Simulation summary

| Crystal | Space group | Case | Method | Remark | Result | measured |
|---|---|---|---|---|---|---|
| AgCuCo | P3m1 | - | PBEsol | not the ground state | D_calc 9.828 g/cc; average nearest-neighbor distance 2.532 Å; unit-cell parameter a 2.639 Å; lattice constant c 6.452 Å; ⟨dNN⟩ (Co site, 12-fold coordination) 2.618 Å | - |
| ZnGe2ZrO5 | P3m1 | - | rev-vdW-DF2 | - | D_calc 4.649 g/cc; average nearest-neighbor distance 2.035 Å; unit-cell parameter a 3.231 Å; lattice constant c 15.09 Å; ⟨dNN⟩ (Zr site, 6-fold coordination) 2.107 Å | - |
| MgPbAl4O8 | F-43m | - | PBEsol | - | D_calc 5.167 g/cc; average nearest-neighbor distance 1.971 Å; unit-cell parameter a 8.438 Å; ⟨dNN⟩ (Pb site, 4-fold coordination) 2.185 Å | - |
| Hf3GeO8 | P-4m2 | - | PBE | - | D_calc 9.190 g/cc; average nearest-neighbor distance 2.010 Å; unit-cell parameter a 3.533 Å; lattice constant c 10.66 Å; ⟨dNN⟩ (Ge site, 4-fold coordination) 1.975 Å | - |
| NaCl-type RbBr | - | -3% uniaxial strain along [001] | PBEsol | - | D_calc 3.479 g/cc; average nearest-neighbor distance 3.329 Å; shortest bond length from Rb to its first coordination sphere 3.329 Å; distance from Rb to its farthest first-shell neighbor 3.443 Å; average Poisson strain 0.346 % | unstrained RbBr (face-centred cubic, Fm-3m): density = 3.35 g/cm³ |
| GaAlN2 | P3m1 | P3m1 order with 38% unlike pairs | PBEsol | - | D_calc 4.740 g/cc; average nearest-neighbor distance 1.910 Å; unit-cell parameter a 3.147 Å; lattice constant c 20.38 Å | - |
| ScInO3 | Cm | - | PBE | - | D_calc 5.298 g/cc; average nearest-neighbor distance 2.080 Å; unit-cell parameter a 12.13 Å; b-axis lattice constant 3.253 Å; lattice constant c 6.894 Å; lattice parameter β (conventional cell) 106.7 deg | - |
| RuMoP | P-62m | - | PBEsol | - | D_calc 9.417 g/cc; average nearest-neighbor distance 2.404 Å; unit-cell parameter a 7.067 Å; lattice constant c 2.788 Å; ⟨dNN⟩ (Ru site, 11-fold coordination) 2.700 Å | - |
| Ba6GaN5 | P63/mcm | - | PBE | - | D_calc 5.300 g/cc; average nearest-neighbor distance 2.481 Å; unit-cell parameter a 7.085 Å; lattice constant c 13.89 Å; ⟨dNN⟩ (Ba site, 3-fold coordination) 2.774 Å | - |
| Sr2Co5Cd5 | P-6m2 | - | PBE | - | D_calc 7.039 g/cc; average nearest-neighbor distance 2.653 Å; unit-cell parameter a 5.689 Å; lattice constant c 8.687 Å; mean first-shell distance ⟨R⟩ for the Co site 2.670 Å | - |
| Pd4SiGe | P-6m2 | - | PBEsol | - | D_calc 10.23 g/cc; average nearest-neighbor distance 2.535 Å; unit-cell parameter a 4.209 Å; lattice constant c 5.568 Å; mean first-shell distance ⟨R⟩ for the Pd site 2.753 Å | - |
| V2N | P-3m1 | - | PBE | - | D_calc 6.038 g/cc; average nearest-neighbor distance 1.999 Å; unit-cell parameter a 2.883 Å; lattice constant c 4.427 Å; ⟨dNN⟩ (V site, 3-fold coordination) 1.999 Å | V2N (hexagonal, P-31m): density = 5.99 g/cm³ (theoretical density) |
| In2GaYN4 | Cm | - | PBE | - | D_calc 5.941 g/cc; average nearest-neighbor distance 2.085 Å; unit-cell parameter a 12.92 Å; b-axis lattice constant 3.545 Å; lattice constant c 6.129 Å; lattice parameter β (conventional cell) 117.7 deg | - |
| hexagonal Gd2O3 | P-3m1 | - | PBEsol | - | D_calc 8.692 g/cc; average nearest-neighbor distance 2.297 Å; unit-cell parameter a 3.702 Å; lattice constant c 5.835 Å; minimum Gd–neighbor distance d_min 2.227 Å | Gd2O3 (Ia-3): density = 7.61 g/cm³ |
| ZrSiC2 | P63mc | - | PBE | - | D_calc 4.408 g/cc; average nearest-neighbor distance 1.964 Å; unit-cell parameter a 3.377 Å; lattice constant c 10.93 Å; ⟨dNN⟩ (Zr site, 4-fold coordination) 2.151 Å | - |
| cubic perovskite CsMgF3 | - | - | PBEsol | - | D_calc 4.884 g/cc; average nearest-neighbor distance 2.261 Å; unit-cell parameter a 4.176 Å; ⟨dNN⟩ (Mg site, 6-fold coordination) 2.088 Å | - |
| Ca2ScTaO6 | Pmm2 | - | PBE | - | D_calc 4.930 g/cc; average nearest-neighbor distance 2.030 Å; unit-cell parameter a 3.994 Å; b-axis lattice constant 8.060 Å; lattice constant c 4.207 Å; ⟨dNN⟩ (Ca site, 12-fold coordination) 2.874 Å | - |
| Ag3Sb | Pm-3m | - | LDA | - | D_calc 10.34 g/cc; average nearest-neighbor distance 2.935 Å; unit-cell parameter a 4.151 Å; ⟨dNN⟩ (Ag site, 12-fold coordination) 2.935 Å | Ag3Sb (dyscrasite): density = 9.74 g/cm³ (natural mineral) |
| KLaTi2O6 | Amm2 | - | PBE | - | D_calc 4.990 g/cc; average nearest-neighbor distance 2.067 Å; unit-cell parameter a 7.860 Å; b-axis lattice constant 5.586 Å; lattice constant c 5.605 Å; ⟨dNN⟩ (Ti site, 6-fold coordination) 1.985 Å | - |
| L12 MnNi3 | Pm-3m | -1.5% biaxial strain in the (001) plane | PBE | - | D_calc 8.581 g/cc; average nearest-neighbor distance 2.484 Å; shortest bond length from Ni to its first coordination sphere 2.484 Å; distance from Ni to its farthest first-shell neighbor 2.523 Å; out-of-plane strain normal to (001) 1.606 % | - |
| SnTe | Pm-3m | - | r2SCAN | - | D_calc 6.964 g/cc; average nearest-neighbor distance 3.366 Å; unit-cell parameter a 3.887 Å; minimum Sn–neighbor distance d_min 3.366 Å | SnTe (Fm-3m): density = 6.45 g/cm³ (298 K) |
| WVS4 | P-3m1 | - | PBE+D3(BJ) | - | D_calc 5.918 g/cc; average nearest-neighbor distance 2.376 Å; unit-cell parameter a 3.149 Å; lattice constant c 23.71 Å; ⟨dNN⟩ (W site, 6-fold coordination) 2.406 Å | - |
| Cs2AuCuO2 | C2/m | - | PBEsol | - | D_calc 5.638 g/cc; average nearest-neighbor distance 2.240 Å; unit-cell parameter a 10.62 Å; b-axis lattice constant 5.825 Å; lattice constant c 5.328 Å; lattice parameter β (conventional cell) 93.31 deg | - |
| bcc Si | - | - | PBEsol | - | D_calc 3.264 g/cc; average nearest-neighbor distance 2.648 Å; unit-cell parameter a 3.057 Å; minimum Si–neighbor distance d_min 2.648 Å | Si (Fd-3m): density = 2.35 g/cm³ (Li-drifted detector material) |